DFT results

Within transition-state theory on RPBE with r²SCAN+rVV10's prefactor, a single Cu adatom on the Mo(110) surface whose outermost layer is one-quarter Mg (remark: not checked against measurements; the added element's arrangement is assumed) is found to have an adatom hop rate per path along the easy diffusion direction at 25 °C of 610 s⁻¹, an adatom hop rate per path along the easy diffusion direction at 100 °C of 59000 s⁻¹, an adatom hop rate per path along the easy diffusion direction at 250 °C of 1.1e+07 s⁻¹ and an adatom hop rate per path along the easy diffusion direction at 400 °C of 1.9e+08 s⁻¹. Within rev-vdW-DF2//r²SCAN+rVV10, the reaction RuO4 → RuO3* + O* on bare platinum(111) (1.07 nm² surface unit cell) (remark: not checked against measurements; its electronic state is in doubt) is found to have a reaction energy before product desorption, relative to the separated reactants of -1.63 eV.